When MnCo2Pt5 (No. 65) is calculated with SevenNet-0 (machine-learned potential), the shear modulus (Hill average) is 49.27 GPa, the Young's modulus (Hill average) is 137.2 GPa, the Poisson's ratio (Hill average) is 0.392, the longitudinal speed of sound in a polycrystal is 4.107 km/s, the transverse speed of sound in a polycrystal is 1.729 km/s and the elastic Debye temperature is 238.9 K. When Ti2Sn (No. 194) is calculated with HSE, the shear modulus (Hill average) is 72.78 GPa, the Young's modulus (Hill average) is 183.7 GPa, the elastic constant C11 is 240.1 GPa, the elastic constant C12 is 107.0 GPa, the elastic constant C13 is 47.15 GPa and the elastic constant C33 is 276.4 GPa. When AgBi2Sb (No. 47) is calculated with MACE-MPA-0 (machine-learned potential), the shear modulus (Hill average) is 13.92 GPa, the Young's modulus (Hill average) is 38.44 GPa and the Poisson's ratio (Hill average) is 0.381. We ran SevenNet-0 (machine-learned potential) on CoFe7 (No. 225) and found that its shear modulus (Hill average) is 32.89 GPa, its Young's modulus (Hill average) is 91.40 GPa, its elastic constant C11 is 139.1 GPa, its elastic constant C12 is 136.8 GPa, its elastic constant C44 is 104.1 GPa and its Poisson's ratio (Hill average) is 0.389. We ran GGA-PBEsol on Rb3SiTe3 (C2/m) (on the lattice of K3SiTe3) and found that its shear modulus (Hill average) is 10.27 GPa, its Young's modulus (Hill average) is 26.64 GPa, its Poisson's ratio (Hill average) is 0.297, its longitudinal speed of sound in a polycrystal is 2.860 km/s and its transverse speed of sound in a polycrystal is 1.537 km/s. When MoAl2SbO8 (No. 65) is calculated with PET-OMat-S (machine-learned potential) (remark: not the ground state), the shear modulus (Hill average) is 117.5 GPa, the Young's modulus (Hill average) is 295.4 GPa, the Poisson's ratio (Hill average) is 0.257, the longitudinal speed of sound in a polycrystal is 8.240 km/s, the transverse speed of sound in a polycrystal is 4.710 km/s and the elastic Debye temperature is 712.8 K. We ran PET-OMat-S (machine-learned potential) on Nb3Co8Pt (No. 156) and found that its shear modulus (Hill average) is 89.16 GPa, its Young's modulus (Hill average) is 230.3 GPa, its elastic constant C11 is 321.1 GPa, its elastic constant C12 is 125.7 GPa, its elastic constant C13 is 115.6 GPa and its elastic constant C33 is 304.5 GPa. When FeNi7B4 (Cmm2) is calculated with HSE (remark: doubtful), the shear modulus (Hill average) is 106.4 GPa, the Young's modulus (Hill average) is 277.5 GPa, the Poisson's ratio (Hill average) is 0.304, the longitudinal speed of sound in a polycrystal is 6.855 km/s, the transverse speed of sound in a polycrystal is 3.637 km/s and the elastic Debye temperature is 586.7 K. When LaSiBi2 (P4/mmm) is calculated with PET-OMat-S (machine-learned potential), the shear modulus (Hill average) is 15.97 GPa, the Young's modulus (Hill average) is 43.61 GPa, the elastic constant C11 is 73.55 GPa, the elastic constant C12 is 62.88 GPa, the elastic constant C13 is 41.18 GPa and the elastic constant C33 is 61.60 GPa. We ran PET-OMAD-S (machine-learned potential) on YMoN2 (No. 166) and found that its shear modulus (Hill average) is 130.2 GPa, its Young's modulus (Hill average) is 329.4 GPa, its elastic constant C11 is 390.9 GPa, its elastic constant C12 is 146.2 GPa, its elastic constant C13 is 162.7 GPa and its elastic constant C33 is 372.5 GPa. We ran PET-OMat-S+D3(BJ) (machine-learned potential) on HgCd4S5 (No. 82) and found that its shear modulus (Hill average) is 16.41 GPa, its Young's modulus (Hill average) is 44.96 GPa, its elastic constant C11 is 75.22 GPa, its elastic constant C12 is 46.12 GPa, its elastic constant C13 is 51.69 GPa and its elastic constant C33 is 69.58 GPa. When Sn4Si7C (P3m1) is calculated with PET-MAD-S 1.6 (machine-learned potential), the shear modulus (Hill average) is 23.03 GPa, the Young's modulus (Hill average) is 62.16 GPa, the elastic constant C11 is 88.19 GPa, the elastic constant C12 is 66.67 GPa, the elastic constant C13 is 40.08 GPa and the elastic constant C33 is 155.0 GPa. In experiments on unstrained CuCl (F-43m), the Young's modulus is 24.8 GPa. In experiments on unstrained CuCl (cubic, F-43m), the C11 is 45.5 GPa and the C44 is 13.6 GPa (single crystal, 298 K). In experiments on unstrained CuCl (sphalerite, F-43m), the C12 is 36.3 GPa. In experiments on unstrained CuCl (zincblende, F-43m), the shear modulus is 8.78 GPa (Hill average from single-crystal stiffnesses, ultrasonic pulse). When copper(I) chloride (No. 216) (in the CuBr lattice) is calculated with GFN1-xTB (tight binding), the shear modulus (Hill average) is 16.74 GPa, the Young's modulus (Hill average) is 41.99 GPa, the elastic constant C11 is 43.28 GPa, the elastic constant C12 is 21.06 GPa and the elastic constant C44 is 22.04 GPa. We ran PET-OMat-S (machine-learned potential) on Ag2Ir5 (No. 139) and found that its shear modulus (Hill average) is 100.4 GPa, its Young's modulus (Hill average) is 259.9 GPa, its elastic constant C11 is 439.6 GPa, its elastic constant C12 is 104.4 GPa, its elastic constant C13 is 142.5 GPa and its elastic constant C33 is 269.6 GPa. We ran DFT-LDA on antimony trichloride (No. 162) and found that its shear modulus (Hill average) is 5.77 GPa, its Young's modulus (Hill average) is 15.15 GPa, its elastic constant C11 is 27.85 GPa, its elastic constant C12 is 15.62 GPa and its elastic constant C13 is 4.92 GPa. When MgCdS2 (No. 164) is calculated with r²SCAN, the shear modulus (Hill average) is 29.95 GPa, the Young's modulus (Hill average) is 79.86 GPa, the elastic constant C11 is 127.8 GPa, the elastic constant C12 is 59.66 GPa and the elastic constant C13 is 43.70 GPa.